## Ge2O3 in R-3, #148
r2SCAN+rVV10 results
magnetic moment per atom: 0.00 μB/atom

## ThLa2 in R-3m, #166
anisotropic Eliashberg theory in PBEsol results
T_c obtained by solving the anisotropic Eliashberg equations: 4.2 K

## In2Ba4N in Cmmm, #65
DFT (r2SCAN) results
density: 5.39 g/cm³
energy relative to competing phases: 22 meV/atom
cohesive energy (E_coh): 3.10 eV atom⁻¹
density of states at the Fermi level: 0.73 per eV per atom

## Th2AlSiN5 in Ima2, #46
DFT (r2SCAN) results
electronic dielectric constant: 7.23
frequency of the lowest Γ-point optical mode: 52 cm^-1
highest zone-centre vibrational frequency including the LO shift: 1027 cm^-1
average frequency of the IR-active modes: 110 cm^-1